First-principles data

r2SCAN on r2SCAN+rVV10 geometries gives a t-HfO2 (110) slab in vacuum (P42/nmc, 6 cation layers) (O exchanged for NH on both surfaces at 1 per 26 Å² each, indexed to lattice parameters 3.6, 3.6 and 5.2 Å) (remark: not checked against measurements; the film left that phase as it relaxed, and what it became depends on the search) an excess energy per surface area (mean of both faces, relative to the crystal and free NH3 and H2O at 0 K) of 2.064 J/m² and an energy relative to the bulk monoclinic (P21/c) phase and free NH3 and H2O at 0 K of 705.7 meV per cation. r2SCAN on r2SCAN+rVV10 geometries predicts that a free-standing (100) film of 6 cation layers cut from non-polar orthorhombic (Pbcn) Hf0.5Zr0.5O2 (indexed on a 4.9 × 5.7 × 5.2 Å cell, Hf and Zr in alternate planes, at -3% biaxial strain, bare) (remark: not checked against measurements; the film left that phase as it relaxed, and what it became depends on the search) has an excess energy per surface area (mean of both faces, relative to the equally strained crystal) of 1.462 J/m², an energy relative to the bulk monoclinic (P21/c) phase without strain of 570.9 meV per cation and a magnitude of the difference between its faces' vacuum levels of 0.00 eV. HSE06 on r2SCAN+rVV10 geometries predicts that a t-ZrO2 (101) slab in vacuum (P42/nmc, 2 cation layers) (indices based on a 3.6 × 3.6 × 5.2 Å unit cell, F substituted for 4 O per 45 Å² on each face, 2 F per O removed) (remark: not checked against measurements; the film left that phase as it relaxed, and what it became depends on the search; the phase may yet survive in DFT) has an excess energy per surface area (mean of both faces, relative to the crystal and free HF and H2O at 0 K) of -1.229 J/m², an energy relative to the bulk monoclinic (P21/c) phase and free HF and H2O at 0 K of -776.4 meV per cation, an energy change from the bare film (per O replaced by 2 F, taking up HF and giving off H2O, negative if favorable) of -1.656 eV and a magnitude of the difference between its faces' vacuum levels of 0.00 eV.